Calculated properties

Formula, Space group, Functional, Average volume per atom [Å3/atom]
RuSn, Pm-3m, PET-MAD-S 1.6+D3(BJ) (machine-learned potential), 16